Calculated properties

Compound & Case & Functional & Remark & net N atom uptake per ALD cycle at 100 °C [atoms/nm²] & net Ti atom uptake per ALD cycle at 100 °C [atoms/nm²] & net N atom uptake per ALD cycle at 200 °C [atoms/nm²] & net Ti atom uptake per ALD cycle at 200 °C [atoms/nm²] & net N atom uptake per ALD cycle at 300 °C [atoms/nm²] & net Ti atom uptake per ALD cycle at 300 °C [atoms/nm²] \\
\hline
thermal ALD of TiN on N/Ti-terminated TiN(100) from TiCpCl3, then N2H4 & doses: 10 Pa for 2 s then 100 Pa for 10 s, with 5 s purges & a mean-field microkinetic model on r2SCAN+rVV10//rev-vdW-DF2 (worse than guessing on published processes) & this model missed its lab check; the model lacks some of a nitride's states, so a lack of growth may be false; the model has no sink for the precursor's carbon, so any that stays limits growth; no growth of TiN; that may be false, as this functional puts deposition too far uphill & 0.00 & 0.00 & 0.00 & 0.00 & 0.00 & 0.00 \\